{"compound": "Sn2STe", "space_group": "P4/mmm", "system": "at 0.5 GPa", "method": "MACE-MPA-0 (machine-learned potential)", "lowest optical phonon at the zone centre (negative if imaginary) [cm⁻¹]": -118.2}
{"compound": "orthorhombic Pt2GeSi", "space_group": "No. 31", "system": "+0.75% uniaxial strain along [010]", "method": "PBEsol", "longest distance from Ge to its first shell of neighbours [Å]": 2.957, "mean transverse strain [%]": -0.281}